polar orthorhombic (Pca21) ZrO2 with Dy on 12.5% of the cation sites and compensating vacancies on 3.12% of the O sites, stress-free, one quasi-random Zr28Dy4O62 cell, single domain, axis 1 the long one and 3 along the polarization as counted from fluorite; DFT-LDA (remark: not checked against measurements; a more distorted form of the stress-free polar phase is lower); stiffness coefficient C11: 336 GPa; stiffness coefficient C22: 374 GPa; stiffness coefficient C33: 384 GPa; stiffness coefficient C23: 143 GPa; stiffness coefficient C13: 135 GPa; stiffness coefficient C12: 157 GPa
an O vacancy in amorphous Ga2O3, 180-atom sample no. 6, Fermi level at the conduction band minimum, against ½O2; HSE06 (relaxed in HSE06) (remark: a learned potential made the glass; not checked against measurements; corrected for the glass's own relaxation); formation energy of the most stable site plus percolation barrier for migration, charge +2: 5.22 eV
amorphous Si3N4 with 4.3 NH2 and 4.3 NH per nm², dicarbonyl(cyclopentadienyl)(ethyl)ruthenium adsorbed on a full inhibitor layer of acetylacetone (enol) (bound by Hacac + NH2* → C5H7O2* + NH3; 3.4 per nm²), less one molecule per cell,, 1.16 nm² cell; r²SCAN+rVV10 (remark: one patch of a glass that a learned potential made; the slab has a lower form); nearest-neighbor distance from the molecule's H to inhibitor O: 2.30 angstrom; vertical distance of the precursor's Ru above the undisturbed layer's highest heavy atom: 0.5 angstrom; sum of the Bader net atomic charges over the adsorbed molecule: -0.01 e
Si–O bond cleavage in Si(OSiH3)2(OH)-OSiH3 (SiO2 cluster model) by HF with H3PO4 in aqueous solution, 3 further explicit waters, etchant at 1 mol/L, its parts already together, associative path; ωB97M-V/C-PCM//B3LYP-D4 (remark: this method missed its lab check; the change with temperature is unreliable); log10 of the Eyring rate constant per bond (s⁻¹) at 80 °C and 1 M preassociated etchant: 0.9; log10 of the Eyring rate constant per bond (s⁻¹) at 160 °C and 1 M preassociated etchant: 1.0
Ti-site co-substituted CaTiO3 perovskite (1 Ga + 1 Nb, 8-f.u. cell), lowest arrangement found, stress-free, space group P1; r²SCAN+rVV10 (remark: not checked against measurements); mean bond distance around Ca: 2.461 angstrom; d_min of Ca bonds: 2.298 angstrom; effective number of nearest neighbors around Ca: 7.6; largest calcium shift from the ideal position: 0.30 angstrom; mean bond distance around Ti: 1.954 angstrom; d_min of Ti bonds: 1.889 angstrom
niobium tetratelluride (P4/mcc), r2SCAN structure; r²SCAN (remark: without dispersion, so weakly bound layers or chains may lie too far apart); ballistic conductance per unit area across the (001) plane: 0.251 ×10¹⁵ S/m²; ballistic conductance per unit area across the (100) plane: 0.115 ×10¹⁵ S/m²; ballistic conductance per unit area across the (110) plane: 0.116 ×10¹⁵ S/m²; ballistic conductance per unit area across the (101) plane: 0.204 ×10¹⁵ S/m²; ballistic conductance per unit area across the (111) plane: 0.179 ×10¹⁵ S/m²
InGaZnO4 (amorphous, low density, 5.24 g/cm³), Ga atom (neighbours O at 1.83, 1.84, 2.00, 2.02 and 2.04 Å; nearest metal Ga at 2.80 Å), defect-free, quenched sample 3; HSE06 ΔSCF on r²SCAN geometries (remark: not checked against measurements; a learned potential made the glass); Ga 2p core-level binding energy shift relative to the Ga average in the defect-free film: 0.25 eV
SrAlGe (P-6m2), r2SCAN structure; PBEsol + Boltzmann transport with a constant relaxation time (remark: the same calculation in r2SCAN missed its lab check on Hall coefficients for a constant mean free path; the lattice has imaginary phonons at 295 K in one or more functionals; the mean Hall coefficient's sign depends on the scattering that is assumed); low-field ordinary Hall constant at 295 K for a field applied along the a direction (positive if hole-like): 0.233 ×10⁻¹⁰ m³/C; ordinary part of the weak-field Hall coefficient at 295 K for H//c (R_H < 0 if electron-like): -0.382 ×10⁻¹⁰ m³/C; ordinary Hall effect (OHE) coefficient averaged over orientations at 295 K (weak field, negative for electrons): 0.028 ×10⁻¹⁰ m³/C
amorphous carbon-doped silicon oxide (SiCOH) with a methyl/Si molar ratio of two thirds (represented by Si27C18O45H54), reaction Si-CH3 + HCl → Si-Cl + CH4 of one molecule with one Si-CH3 bond, at one 1.85 Å bond picked for a low product, with the attacked Si bonded to 3 O and 1 C, and the leaving C to 3 H and 1 Si at angles of 111°, 111° and 111° to the bond; PBE0-D3(BJ) on r²SCAN+rVV10 geometries (remark: barely checked against measurements; the glass is a bond-switching model; probably about 0.2 eV too low, to judge by coupled cluster on molecules); ΔE‡ (relative to the separated gas molecule and glass): 1.84 eV; activation energy relative to the molecule's lowest-energy state next to the bond: 2.13 eV
monoclinic (P21/c) HfO2 with Sn on 3.12% of the cation sites, stress-free, one quasi-random Hf31SnO64 cell; r²SCAN+rVV10; mean Born dynamical charge of Sn: 4.54 e; mean Born dynamical charge of Hf: 5.13 e; mean Born dynamical charge of O: -2.56 e
PbTiO3(001) thin-film capacitor (polar tetragonal P4mm phase) with Co-terminated CoAl(001) electrodes at zero bias (short circuit), 17 cation planes thick, ending in PbO, CsCl-type CoAl strained to fit the film, abrupt single-domain model; spin-polarized r²SCAN+rVV10 on geometries relaxed without spin (remark: the same calculation in r2SCAN+rVV10 missed its lab check; sensitive to spin; carriers spilled into the film in r2SCAN+rVV10, so barriers and fields reflect a pinned band edge, not the interface; includes any change in the interface's bonding); change in electron Schottky barrier height on polarization reversal (P away from minus toward the electrode): 0.38 eV
CH3NH adsorbed on the Mo/N-terminated (001) surface of β-Mo2N; rev-vdW-DF2; Bader net charge Q_ads: -0.48 e; work-function difference between the surface with and without the adsorbate, one adsorbate per 1.08 nm²: -0.33 eV; maximum harmonic vibrational wavenumber of the adsorbate: 3350 1/cm
B on S's site in free-standing monolayer 2H-MoS2; rev-vdW-DF2 (remark: such values missed their lab check); E(+/0) - E_VBM: -0.19 eV; E_CBM - E(+/0): 1.92 eV; vacuum-aligned ε(+1/0): -6.35 eV; E(0/−) - E_VBM: 0.68 eV; E_CBM - E(0/−): 1.05 eV; vacuum-aligned ε(0/-1): -5.48 eV
SiGe (F-43m) with Al on 3.7% of the Si sites (8.7×10²⁰ cm⁻³), ordered alloy, periodic array of neutral dopants, at the undoped r2SCAN lattice, no spin-orbit coupling; HSE06 on r²SCAN geometries (remark: not checked against measurements); folding-corrected band slope dE/dk at the Fermi surface relative to the undoped band's: 1; Bloch spectral weight of the unfolded band at the Fermi level E_F: 91 %; projection of the band onto Al atoms at the Fermi surface: 3.3 %; Fermi-surface band character from the original atom on the dopant site, before substitution: 1.5 %
neutral S atom interacting with a neutral Br atom in vacuum, lowest electronic state found, spin-unrestricted; scalar-relativistic r²SCAN; excess of α over β electrons at an interatomic distance of 0.5 Å: 5; excess of α over β electrons at an interatomic distance of 0.6 Å: 3; excess of α over β electrons at an interatomic distance of 0.7 Å: 3; excess of α over β electrons at an interatomic distance of 0.8 Å: 3; excess of α over β electrons at an interatomic distance of 0.9 Å: 1; excess of α over β electrons at an interatomic distance of 1 Å: 1
NaCl-type Al0.83Sc0.17N with O substituting 12.5% of the anions, charge-balanced by vacancies on 4.17% of the cation sites, stress-free, one quasi-random Al38Sc8N42O6 cell; GGA-PBEsol (remark: not checked against measurements); lattice parameter a: 4.127 angstrom